Computed values

| Crystal | Space group | Functional | Result |
|---|---|---|---|
| Ti8CuSb2 | C2/m | r²SCAN | magnitude of CQ(Sb) 55.0 MHz; highest NQR transition frequency for Sb 14.7 MHz |
| La2Pd3ZnSb4 | P-4m2 | r²SCAN | magnitude of CQ(Zn) 6.63 MHz; highest NQR transition frequency for Zn 1.99 MHz |
| MnRhIrO6 | P-31c | r2SCAN+U | magnitude of CQ(O) 4.74 MHz; highest NQR transition frequency for O 1.41 MHz |
| Sc3ZrZn2 | P4/mmm | r²SCAN | magnitude of CQ(Zn) 2.54 MHz; highest NQR transition frequency for Zn 0.762 MHz |
| CsRbZrTe3 | C2/c | r2SCAN+rVV10 | magnitude of CQ(Rb) 10.5 MHz; highest NQR transition frequency for Rb 5.47 MHz; EFG Vzz (Zr) -4.17 ×10²¹ V/m²; Zr-site field-gradient asymmetry parameter 0.63; magnitude of CQ(Zr) 17.8 MHz; highest NQR transition frequency for Zr 4.99 MHz |
| CrAsO4 | Cmmm | r2SCAN+U | magnitude of CQ(As) 60.0 MHz; highest NQR transition frequency for As 31.1 MHz |
| Ca2Ni4AsP3 | P-4m2 | r²SCAN | magnitude of CQ(As) 117 MHz; highest NQR transition frequency for As 58.6 MHz |
| Na2BaPtH8 | P-3m1 | r²SCAN | magnitude of CQ(Ba) 44.7 MHz; highest NQR transition frequency for Ba 22.4 MHz |
| LaCu3Zn2 | P6/mmm | r²SCAN | magnitude of CQ(Cu) 11.1 MHz; highest NQR transition frequency for Cu 5.69 MHz; EFG Vzz (Zn) -4.44 ×10²¹ V/m²; Zn-site field-gradient asymmetry parameter 0.00; magnitude of CQ(Zn) 13.1 MHz; highest NQR transition frequency for Zn 3.93 MHz |
| Ag4InGa2 | Cmmm | r²SCAN | magnitude of CQ(Ga) 31.0 MHz; highest NQR transition frequency for Ga 16.0 MHz |
| NbVCAs | P63mc | r²SCAN | magnitude of CQ(As) 50.2 MHz; highest NQR transition frequency for As 25.1 MHz |
| Sc5Mg2Ni2Pd | P4/mbm | r²SCAN | magnitude of CQ(Ni) 20.3 MHz; highest NQR transition frequency for Ni 11.5 MHz |
| Rb3AsS3 | P213 | r2SCAN+rVV10 | magnitude of CQ(S) 28.9 MHz; highest NQR transition frequency for S 14.5 MHz |
| Sr2Zn3InGe4 | P-4m2 | r²SCAN | magnitude of CQ(In) 116 MHz; highest NQR transition frequency for In 19.3 MHz |
| NaGaSeS | I212121 | r2SCAN+rVV10 | magnitude of CQ(Ga) 14.8 MHz; highest NQR transition frequency for Ga 7.69 MHz; EFG Vzz (Se) 19.5 ×10²¹ V/m²; Se-site field-gradient asymmetry parameter 0.99; EFG Vzz (S) -10.3 ×10²¹ V/m²; S-site field-gradient asymmetry parameter 0.95 |
| Lu2Nb2O7 | Fd-3m | r²SCAN | magnitude of CQ(Nb) 32.7 MHz; highest NQR transition frequency for Nb 5.28 MHz |
| Ba5MgGa2 | I4/mcm | r²SCAN | magnitude of CQ(Ga) 23.0 MHz; highest NQR transition frequency for Ga 11.5 MHz |
| L10 TiGa | - | r²SCAN | magnitude of CQ(Ga) 35.7 MHz; highest NQR transition frequency for Ga 17.9 MHz |
| 6H-perovskite Ba3LaRu2O9 | - | r²SCAN | magnitude of CQ(Ru) 112 MHz; highest NQR transition frequency for Ru 33.6 MHz |
| KScPuBr6 | P-31c | r2SCAN+U | magnitude of CQ(Sc) 6.80 MHz; highest NQR transition frequency for Sc 1.33 MHz; EFG Vzz (Br) -10.5 ×10²¹ V/m²; Br-site field-gradient asymmetry parameter 0.83; magnitude of CQ(Br) 78.3 MHz; highest NQR transition frequency for Br 43.3 MHz |
| HgZn(SCN)4 | I-4 | r²SCAN | magnitude of CQ(S) 33.0 MHz; highest NQR transition frequency for S 17.9 MHz |
| TlAg2GaF6 | R-3 | r²SCAN | magnitude of CQ(Ga) 0.532 MHz; highest NQR transition frequency for Ga 0.266 MHz; EFG Vzz (F) 8.29 ×10²¹ V/m²; F-site field-gradient asymmetry parameter 0.33 |
| Sr2ZnSn3 | P63/mmc | r²SCAN | magnitude of CQ(Zn) 27.8 MHz; highest NQR transition frequency for Zn 8.34 MHz |
| Rb2ThRe2N6 | C2/m | r²SCAN | magnitude of CQ(Th) 1026 MHz; highest NQR transition frequency for Th 292 MHz; EFG Vzz (Re) 39.1 ×10²¹ V/m²; Re-site field-gradient asymmetry parameter 0.05; magnitude of CQ(Re) 1832 MHz; highest NQR transition frequency for Re 549 MHz |
| K2Ca(SO4)2 | R-3m | r²SCAN | magnitude of CQ(Ca) 3.32 MHz; highest NQR transition frequency for Ca 0.712 MHz; EFG Vzz (S) -0.66 ×10²¹ V/m²; S-site field-gradient asymmetry parameter 0.00; magnitude of CQ(S) 1.11 MHz; highest NQR transition frequency for S 0.553 MHz |
| CaLa2Ni4In2 | C2/m | r²SCAN | magnitude of CQ(La) 32.7 MHz; highest NQR transition frequency for La 7.00 MHz; EFG Vzz (In) 18.0 ×10²¹ V/m²; In-site field-gradient asymmetry parameter 0.16; magnitude of CQ(In) 335 MHz; highest NQR transition frequency for In 55.8 MHz |
| CsTlTiCl6 | P312 | r2SCAN+rVV10 | magnitude of CQ(Cl) 16.2 MHz; highest NQR transition frequency for Cl 8.30 MHz |
| RhPoCl | C2/m | r2SCAN+rVV10 | magnitude of CQ(Cl) 6.60 MHz; highest NQR transition frequency for Cl 3.59 MHz |
| MoCrRh2 | I4/mmm | r²SCAN | magnitude of CQ(Cr) 2.32 MHz; highest NQR transition frequency for Cr 1.16 MHz; EFG Vzz (Rh) 1.69 ×10²¹ V/m²; Rh-site field-gradient asymmetry parameter 0.00 |
| K2HgBr2Cl2 | Pbam | r2SCAN+rVV10 | magnitude of CQ(Br) 102 MHz; highest NQR transition frequency for Br 52.6 MHz; EFG Vzz (Cl) 11.0 ×10²¹ V/m²; Cl-site field-gradient asymmetry parameter 0.06; magnitude of CQ(Cl) 21.8 MHz; highest NQR transition frequency for Cl 10.9 MHz |
| Ca2(OH)2BrCl | P3m1 | r²SCAN | magnitude of CQ(Cl) 3.22 MHz; highest NQR transition frequency for Cl 1.61 MHz |
| La2RuAg | P4/mmm | r²SCAN | magnitude of CQ(Ru) 8.94 MHz; highest NQR transition frequency for Ru 2.68 MHz; EFG Vzz (Ag) 1.85 ×10²¹ V/m²; Ag-site field-gradient asymmetry parameter 0.00 |